monoclinic TiSb<sub>2</sub>(0 0 1) surface [No. 12] by DFT-PBEsol -> surface energy γ 0.31 J m-2
YRhWO6 [Pna21] by DFT-r2SCAN -> mean atomic volume 11.7 Å3/atom